At the r²SCAN on PBEsol geometries level, the amorphous phase of Ir$_{80}$B$_{20}$ (quenched from the melt) (remark: a learned potential made the glass) shows an electronic DOS N(ε$_{F}$) per atom of 0.82 states/(eV atom). At the r²SCAN+rVV10 level, the reaction Al* + 3 F* + 2 CH3OH(g) → Al vacancy + AlF(OCH3)2(g) + 2 HF(g) at a top Al atom (originally bonded to 3 O and 3 F) on fluorinated α-Al$_{2}$O$_{3}$ (0001) surface with an F coverage of 15.3 nm⁻² (A = 1.37 nm² per surface cell) (remark: this method missed its lab check on which materials etch) shows an overall reaction energy, normalized per atom removed of 5.86 eV. According to ωB97M-V//ωB97X-D3(BJ), the gas-phase dissociative ionization e⁻ + SiMe3(StBu) → SiMe3⁺ + StBu + 2 e⁻ (remark: not checked against measurements) has a thermochemical reaction threshold ΔE(0 K) of 9.97 eV. According to ωB97M-V//ωB97X-D3(BJ), gaseous MoO2Cl(OH) (name: chloro(hydroxo)dioxomolybdenum) has a cation energy change on optimisation from the neutral molecule's geometry of -0.48 eV and a ΔE$_{relax}$ (anion, neutral geometry → anion geometry) of -0.98 eV. According to hybrid DFT (HSE06), an O vacancy near the interface of amorphous SiO2 on amorphous InGaZnO4 (model 2) (6.4 Å into the amorphous InGaZnO4 from interface 2, total charge 0, reaction: the O vacancy + H2 → 2 H on its cations) (remark: one path at one site in one model; an end point may not be fully relaxed; not checked against measurements) has a formation energy of the final state from the neutral site and gas-phase H$_{2}$ of 0.51 eV. According to LAK on r²SCAN geometries, an O atom (bonded to 2 Ga and 1 Zn; 3.19 Å from the defect) at an O vacancy (charge 0; the missing O was bonded to 2 In and 2 Zn; nearest metals Zn at 1.7 Å, In at 2.0 Å, Zn at 2.3 Å, In at 2.5 Å and In at 3.2 Å) in amorphous In-Ga-Zn-O (In:Ga:Zn = 3:1:2) (remark: such values missed their lab check; a learned potential made the glass; it may ionize in a larger cell) has a ¹⁷O QCC (C_Q) of 5.02 MHz. According to ωB97M-V/SMD//B3LYP-D4 with no outer waters, aqueous [Cu(CH5N)(H2O)3]⁺ (roughly seesaw, singlet, ligand bound by 1 amine N; ligand, in any protonation state: methylamine) has an E$_{HOMO}$ of -8.311 eV, a LUMO energy (may be a diffuse state) of 0.553 eV, an implicit-solvent free energy of solvation of -256.6 kJ mol⁻¹ and a dipole moment about the center of mass of 2.18 D. At the HSE06 on r²SCAN geometries level, an O atom (bonded to 1 In, 1 Ga and 2 Zn at 1.95 to 2.18 Å) in amorphous In-Ga-Zn-O (In:Ga:Zn = 2:1:2) (no defects, quench #2) (remark: such values missed their lab check; a learned potential made the glass) shows a ¹⁷O QCC (C_Q) of -2.93 MHz. According to ωB97M-V//ωB97X-D3(BJ), the electron-induced dipolar dissociation of gaseous GeBrI into Br⁻ and GeI⁺ (remark: not checked against measurements) has a thermochemical reaction threshold ΔE(0 K) of 7.24 eV. According to LAK on r²SCAN geometries, an O vacancy (charge +1; the missing O was bonded to 3 Ga; nearest metals Ga at 1.7 Å, Ga at 1.9 Å, Ga at 2.2 Å, Ga at 3.4 Å and Ga at 3.5 Å) in amorphous In-Ga oxide (In:Ga = 1:5) (remark: not checked against measurements; a learned potential made the glass; this form is never the stable one in HSE06) has a standard deviation of the complete electron paramagnetic resonance line shape from hyperfine coupling to indium, gallium and hydrogen nuclei of 63.7 mT, an overall ESR hyperfine broadening from In, Ga and H nuclei (standard deviation σ, single dominant nucleus excluded) of 38.8 mT and an effective fraction of the ~180-atom cell over which the spin is delocalised (participation ratio) of 0.043. According to PBEsol on r²SCAN+rVV10 geometries, a free-standing (001) slab of polar orthorhombic (Pca21) Hf$_{0.5}$Zr$_{0.5}$O$_{2}$ with 6 cation layers (1 O removed per 26 Å² on each side and 2 Cl added for each one removed, polar axis along [001], Hf and Zr on alternating planes, faces identified by the as-cut polarization) (remark: not checked against measurements; the film left that phase as it relaxed, and what it became depends on the search; rough, as the bare film leaves this phase) has a ΔE$_{rxn}$ per O exchanged for 2 Cl (clean-slab reference, HCl consumed, H$_{2}$O formed, negative if favored) of -0.963 eV. According to rev-vdW-DF2, an adlayer of atomic Rh on Al/Rh-terminated RhAl(110) (1.01 nm² cell) has a work function at an adsorbate density of 1.0 nm⁻² of 4.81 eV, a layer-averaged Bader charge of the adsorbates at a surface density of 1.0 nm⁻² of -1.00 e, a work function at an adsorbate density of 15.8 nm⁻² of 5.35 eV and a layer-averaged Bader charge of the adsorbates at a surface density of 15.8 nm⁻² of -0.37 e.